Computed values

Calculations on an O vacancy next to 2 N incorporated in place of 2 O near the interface of an amorphous SiO2 film on amorphous InGaZnO4 in model 2 (1.3 angstroms inside the InGaZnO4 (amorphous) from interface 2) with DFT-r2SCAN (remark: one site in one model; a metastable level in HSE06; the glass itself may hold the carrier; a nearby site is lower; a lower state of another sort isn't counted; the defect moves or rebonds away from this site; includes a wider rearrangement of the stack; an unsure charge correction; the same calculation in HSE06 missed its lab check) yield an ε(+3/+2) − E_VBM, a-InGaZnO4 of 0.20 eV.
Calculations on missing O atom with N added, near the boundary of amorphous Al2O3 on amorphous InGaZnO4 (1.5 angstroms inside the InGaZnO4 (amorphous) from interface 1) with DFT-HSE06 (remark: one site in one model; the glass itself may hold the carrier; includes a wider rearrangement of the stack; this method missed its lab check) yield an ε(+1/-1) − E_VBM, a-InGaZnO4 of 1.99 eV.